Computed values

Compound & Symmetry & Case & Method & Electron effective mass m* [m0] \\
\hline
Rb$_2$TeCl$_4$Br$_2$ & I4/mmm & -1.6% axial strain in the [110] direction & DFT (PBEsol) & 0.47 \\